transition-state theory on PBEsol with r2SCAN+rVV10's prefactor gives a single Cu self-adatom on Cu(110) under 3% biaxial tension (remark: not checked against measurements) a surface-diffusion hop rate per path, lowest-barrier direction, 25 °C of 4.1e+07 s⁻¹, a surface-diffusion hop rate per path, lowest-barrier direction, 100 °C of 3.7e+08 s⁻¹, a surface-diffusion hop rate per path, lowest-barrier direction, 250 °C of 4.4e+09 s⁻¹ and a surface-diffusion hop rate per path, lowest-barrier direction, 400 °C of 1.8e+10 s⁻¹.